Computed values

Task: estimate the G0W0@ωB97X-D3(BJ)//ωB97X-D3(BJ) result for gaseous SiCl3(OAc) (name: (acetato)trichlorosilane).
Answer: binding energy of occupied level 13, counted from the highest, with levels of like energy grouped 16.7 eV, binding energy of occupied level 14, counted from the highest, with levels of like energy grouped 16.9 eV, binding energy of occupied level 15, counted from the highest, with levels of like energy grouped 17.3 eV and binding energy of occupied level 16, counted from the highest, with levels of like energy grouped 17.6 eV